Calculated properties

compound & symmetry & case & functional & work function [eV] \\
\hline
Hf2O & Pnnm & (010) surface, 8.5 Å film & N12-SX & 3.69 \\
full-Heusler ZrNi2Sn & - & (110) surface, 11.0 Å thin film & BEEF-vdW & 4.29 \\